Simulation summary

[r2SCAN] orthorhombic VGeSi (Fdd2, no. 43) (remark: doubtful: it includes the strain energy of another functional's geometry): formation energy = -0.22 eV/atom
[PBEsol] cubic AlFe3H (Pm-3m, no. 221), -1.6% strain applied along the [110] axis: density of states within about 0.2 eV of the Fermi level = 0.715 states/eV per atom, spin polarisation near the Fermi level = -83.02 %, largest spin moment on one atom = 1.870 μB, energy relative to the unstrained cell = 1.615 meV/atom, uniaxial stress, positive in tension = -3.525 GPa
[LDA] orthorhombic WNbO4 (Cmmm, no. 65), -1.6% (100) biaxial strain: density of states within about 0.2 eV of the Fermi level = 0.450 states/eV per atom, energy relative to the unstrained cell = 13.70 meV/atom, mean in-plane stress, positive in tension = -12.31 GPa
[SevenNet-l3i5 (machine-learned potential)] hexagonal W3CsO9 (P6/mmm, no. 191), +1% strain applied along the [0001] axis: energy relative to the unstrained cell = 2.066 meV/atom, uniaxial stress, positive in tension = 4.431 GPa